DFT results

compound & space group & system & method & remark & result \\
\hline
ordered ZnS$_{0.25}$Se$_{0.5}$Te$_{0.25}$ & C2/m, no. 12 & - & HISS & - & DOS near E$_F$ (about ±0.2 eV) 0.075 states/eV per atom \\
Au$_4$Y & I4/mmm, no. 139 & - & HSE06 & - & DOS near E$_F$ (about ±0.2 eV) 0.352 states/eV per atom \\
ordered PbGe$_{0.5}$Sn$_{0.5}$ & Pmm2, no. 25 & - & HSEsol & - & DOS near E$_F$ (about ±0.2 eV) 0.183 states/eV per atom \\
Ga$_3$Mg$_2$Ni & Pmm2, no. 25 & in the Mg$_2$PdGa$_3$ lattice & HSE06 & doubtful: the k-mesh, or the interpolation on it, may be too coarse & DOS near E$_F$ (about ±0.2 eV) 0.346 states/eV per atom \\
MgTiPdIn & P4mm & on the lattice of MgTiCuIn & AM05 & - & DOS near E$_F$ (about ±0.2 eV) 0.906 states/eV per atom; mean Fermi speed 2.816 10⁵ m/s \\
NNi$_3$Sn & Pm$\bar{3}$m, no. 221 & - & LDA & - & DOS near E$_F$ (about ±0.2 eV) 0.764 states/eV per atom \\
NbTiGe & I4/mmm & on the lattice of HfTiGe & r2SCAN+rVV10 & - & DOS near E$_F$ (about ±0.2 eV) 0.666 states/eV per atom \\
BaCoLa$_2$ & R3m, no. 160 & - & PBEsol & - & DOS near E$_F$ (about ±0.2 eV) 0.979 states/eV per atom; mean Fermi speed 2.912 10⁵ m/s \\